Computed values

| compound | space group | method | calculated band gap [eV] | experimental value |
|---|---|---|---|---|
| PbSb2O6-type calcium metaantimonate | - | HSE06 | 4.8 | band gap 3.6 eV (layered structure) |
| Ti3ZnB4 | P-6m2 | r2SCAN | 0.0 | - |
| Ca2Sc2Pb2O | I4/mmm | r2SCAN | 0.0 | - |
| orthorhombic MnFeP₂ | Pmc2₁ | r2SCAN+rVV10 | 0.0 | - |
| rhombohedral BaSnF₆ (barium hexafluorostannate) | R-3 | r2SCAN+rVV10 | 6.4 | - |
| pyrite-type CdSe2 | Pa-3 | G0W0 with spin-orbit coupling | 1.6 | - |
| orthorhombic TlAc₃O₆ | Cmc2₁ | r2SCAN+rVV10 | 1.9 | - |
| pseudobrookite-type Sc₂TiO₅ | - | r2SCAN+rVV10 | 3.6 | - |